1. VMoCl6 (space group R-3): r2SCAN meta-GGA largest spin moment on one atom 2.406 μB
2. H4Pb2CuO4I2 (space group P4mm, #99): PBEsol+SOC largest spin moment on one atom 0.583 μB, largest orbital moment on one atom, in size 0.113 μB
3. MnRb2CsO4 (space group I-42m, #121): LAK largest spin moment on one atom 1.758 μB
4. FeKSe3 (space group R-3m, #166): DFT (PBEsol) largest spin moment on one atom 0.234 μB
5. murdochite-type MnMg6O8, ε = +1% along [001], all other strain components zero: BEEF-vdW largest spin moment on one atom 2.821 μB, energy relative to the unstrained cell 0.623 meV/atom, uniaxial stress, positive in tension 2.359 GPa
6. CdCr2C (space group Cm, #8), spiral order, spins rotating in 120° steps: rVV10 (remark: doubtful) largest spin moment on one atom 0.016 μB
7. WMnSrO6 (space group P312, #149): ωB97X largest spin moment on one atom 2.901 μB
8. GaVF3 (space group Pm-3m, #221), (001) biaxial strain, ε∥ = +2%, ε⊥ = 0: r2SCAN meta-GGA largest spin moment on one atom 2.386 μB, energy relative to the unstrained cell 6.766 meV/atom, mean in-plane stress, positive in tension 3.679 GPa
9. Ga2MnSr2O6 (space group R-3m, #166), at p = 5 GPa: r2SCAN meta-GGA largest spin moment on one atom 2.980 μB
10. Cr2AgS4 (space group Fd-3m), spins parallel: LDA (VWN) largest spin moment on one atom 2.511 μB
11. TlNiInF6 (space group P312), on the lattice of TlNiGaF6: optB88-vdW largest spin moment on one atom 1.660 μB
12. NpOI (space group P4/nmm, #129): mBEEF largest spin moment on one atom 3.976 μB
13. NiBaS2O8 (space group R-3, #148), in the BaNiSe2O8 lattice: DFT-LDA largest spin moment on one atom 1.623 μB
14. RuTiBa4O8 (space group Cmmm, #65), in the Sr4TiRuO8 lattice: r2SCAN meta-GGA largest spin moment on one atom 1.381 μB
15. Mn5Li7O12 (space group P2/m, #10), (100) in-plane biaxial strain of -3%: HSE06 hybrid DFT largest spin moment on one atom 2.249 μB
16. RuRbO2 (space group C2/c, #15), at p = 1.5 GPa: HLE17 largest spin moment on one atom 0.701 μB
17. MoRaF6 (space group R-3m, #166): PBEsol+SOC largest spin moment on one atom 1.665 μB, largest orbital moment on one atom, in size 0.405 μB
18. stannite SnCoAg2S4: r2SCAN meta-GGA largest spin moment on one atom 2.391 μB
19. VHfSe3Te (space group Pm, #6), magnetic moments reversed on every other (001) plane: HSEsol largest spin moment on one atom 1.825 μB
20. V3Se4Te2 (space group P-6m2, #187): HSEsol largest spin moment on one atom 1.428 μB
21. MnCaF6 (space group P312, #149): DD-RSH-CAM largest spin moment on one atom 3.105 μB
22. FeAlAg2Cl6I2 (space group P1, #1), FM ordering: DFT (PBEsol) largest spin moment on one atom 3.572 μB
23. iron digermanide (FeGe2) (space group P4/mmm, #123), magnetic moments reversed on every other (001) plane: WC largest spin moment on one atom 0.137 μB; vs experiment: FeGe2 (I4/mcm): ordered moment = 1 μB (for Fe, 4.2 K, approximate)
24. Ru2Ir9Co (space group P4/mmm), +2.4% biaxial strain in the (001) plane, other dimensions held: DFT (PBEsol) (remark: doubtful) largest spin moment on one atom 0.890 μB
25. spinel nickel germanate, ε = +3% along [110], all other strain components zero: PBEsol+U largest spin moment on one atom 1.737 μB; vs experiment: unstrained Ni2GeO4 (cubic, Fd-3m): ordered moment = 2.2 μB (for Ni, 4.2 K)
26. CoRuAcO6 (space group P-31m, #162): r2SCAN meta-GGA largest spin moment on one atom 1.955 μB, energy relative to the P312 order 59.19 meV/atom
27. NiSr2TeO6 (space group Immm, #71), spiral order, spins rotating in 120° steps: DFT (PBEsol) largest spin moment on one atom 1.414 μB, energy relative to the parallel start -137.5 meV per Ni atom
28. CeRbTe2 (space group R-3m, #166): DFT (PBEsol) largest spin moment on one atom 0.973 μB
29. Pt2CoSc3 (space group P4/mmm, #123), at p = 12 GPa: PBEsol+SOC (remark: doubtful) largest spin moment on one atom 0.356 μB
30. Mg4FeHf (space group F-43m, #216): HISS (remark: not the ground state) largest spin moment on one atom 3.430 μB
31. Cu2MnGeSe4 (space group I-42m): HSE06 hybrid DFT largest spin moment on one atom 4.554 μB
32. CuMoO4 (space group Cmcm): optB88-vdW largest spin moment on one atom 0.584 μB